When the c-BN(110)/hexagonal MoTe<sub>2</sub>(0001) heterointerface, coincidence cell 2 is calculated with r2SCAN+rVV10 with HSE06 band edges, the valence offset (film less substrate) is -2.92 eV and the conduction offset (film less substrate) is 1.67 eV.

When the Sc/SiGe(110) contact is calculated with r2SCAN with HSE06 band edges, the electron barrier is 0.458 eV and the hole barrier is 0.576 eV.